DFT results

With HSE06, we obtain for TiV2O7 (Pa-3, cubic) a magnetic moment of 0.00 μB per atom.

Calculations on Na4ZnO3 (Cc, monoclinic) with r2SCAN+U yield a magnetic moment of 0.00 μB per atom.

With r2SCAN, we obtain for HfZrN (Pmn21) a magnetic moment of 0.00 μB per atom.

With r2SCAN+rVV10, we obtain for Pb4SnSe5 (R-3m) a magnetic moment of 0.00 μB per atom.

With r2SCAN, we obtain for TiPd6Cu (P4/mmm, tetragonal) a magnetic moment of 0.00 μB per atom.

With r2SCAN, we obtain for chalcopyrite AgInTe2 a magnetic moment of 0.00 μB per atom.

With r2SCAN, we obtain for LiSrAsO4 (Pna21) a magnetic moment of 0.00 μB per atom.

Calculations on K2TeS4 (C2/m, monoclinic) with r2SCAN+rVV10 yield a magnetic moment of 0.00 μB per atom.

With r2SCAN, we obtain for BaCoSbH2 (P63/mmc) a magnetic moment of 0.00 μB per atom.

With r2SCAN, we obtain for Nd3CoP2 (Pnma, orthorhombic) (remark: 4f moments left out) a magnetic moment of 0.00 μB per atom.

Calculations on MgZn2Se3 (Cc, monoclinic) with HSE06 yield a magnetic moment of 0.00 μB per atom.

With r2SCAN, we obtain for LaPdPtGa2 (P4/nmm, tetragonal) a magnetic moment of 0.00 μB per atom.

With r2SCAN, we obtain for TiIrO4 (Cmmm, orthorhombic) a magnetic moment of 0.00 μB per atom.

With r2SCANh, we obtain for Sr2FeH6 (Fm-3m, cubic) a magnetic moment of 0.00 μB per atom.

Calculations on Tl2Ag2GeTe4 (P2/c, monoclinic) with vdW-DF-cx yield a magnetic moment of 0.00 μB per atom.

Calculations on TlBi2F7 (P2_1/c, monoclinic) with r2SCAN yield a magnetic moment of 0.00 μB per atom.

Calculations on HfTe (P4/nmm, tetragonal) with rev-vdW-DF2 yield a magnetic moment of 0.00 μB per atom.

Calculations on double perovskite Ba2ScSbO6 with r2SCAN+rVV10 yield a magnetic moment of 0.00 μB per atom.

With r2SCAN+rVV10, we obtain for Sr3P4 (Fdd2, orthorhombic) a magnetic moment of 0.00 μB per atom.

Calculations on Li2NiGe2 (I4_1/amd, tetragonal) with r2SCAN yield a magnetic moment of 0.00 μB per atom.

With r2SCAN, we obtain for NaBeP (P6_3/mmc, hexagonal) a magnetic moment of 0.00 μB per atom.

With r2SCAN, we obtain for LiPrSb (P4/nmm, tetragonal) (remark: 4f moments left out) a magnetic moment of 0.00 μB per atom.

Calculations on cubic ZrV2O7 (Pa-3, cubic) with HSE06 yield a magnetic moment of 0.00 μB per atom.

With r2SCAN+rVV10, we obtain for Ba2CuO2Br (R-3m, rhombohedral) a magnetic moment of 0.00 μB per atom.